Simulation summary

amorphous Si3N4 with 4.3 NH2 and 4.3 NH per nm², dichlorobis(cyclopentadienyl)hafnium adsorbed on a full inhibitor layer of acetylacetone (enol) (bound by Hacac + NH2* → C5H7O2* + NH3; 3.4 per nm²), 1.16 nm² cell; transition-state theory on r2SCAN+rVV10 (remark: not checked against measurements; one patch of a glass that a learned potential made; the slab has a lower form; with estimated vibrations); Arrhenius activation energy for molecular desorption (250 °C): 0.62 eV; lg(A/s⁻¹) for desorption of the undissociated molecule, T = 250 °C: 17.6; decadic logarithm of the molecular desorption rate constant in s⁻¹ at 150 °C: 10.2; decadic logarithm of the molecular desorption rate constant in s⁻¹ at 250 °C: 11.7; decadic logarithm of the molecular desorption rate constant in s⁻¹ at 350 °C: 12.6
cyclo[CCCHCHCHCH](ads) → CCHCHCHCHC(ads) on the Si-terminated (110) surface of Mo₃Si; harmonic transition-state theory on RPBE//rev-vdW-DF2; log10 k_fwd (s⁻¹) at 200 °C: -2.3; log10 k_fwd (s⁻¹) at 300 °C: 0.5; log10 k_fwd (s⁻¹) at 400 °C: 2.4; log₁₀ of the backward rate constant k_b (s⁻¹) at 300 °C: 8.9